Computed values

Crystal; Space group; Functional; Remark; Result
LuBa2AsO6; #225; HSE06; doubtful: it includes the strain energy of another functional's geometry; formation energy -2.66 eV per atom
CoZr2Si2; #12; AM05; -; density of states within about 0.2 eV of the Fermi level 0.718 states/eV per atom